Computed values

Q: What does r²SCAN+rVV10 give for ScHfO3F in P21/c?
A: The magnetization M is 0.00 μ_B/atom.

Q: What does r2SCAN give for Ge$_2$Ir$_4$O$_3$ in #2 (remark: the magnetic order is undecided)?
A: The magnetization M is 0.00 μ_B/atom.